Simulation summary

At the r2SCAN on HSE06 geometries level, a defect pair of a substitutional La impurity at the Zr site and a substitutional La impurity at the Zr site in ordered Hf0.5Zr0.5O2 (#7) (polar orthorhombic phase, Hf and Zr in alternate (001) planes, charge -1, spin 1/2, about C1 symmetry, nucleus: O with 2 Hf at 2.08 to 2.13 Å and 2 La at 2.30 to 2.39 Å, 4.59 Å from the atom with the most spin) (remark: this charge is never the stable one) shows a quadrupolar coupling constant χ of oxygen-17 of -1.88 MHz and a spin density integrated over the atom's Voronoi cell of 0.027 electrons.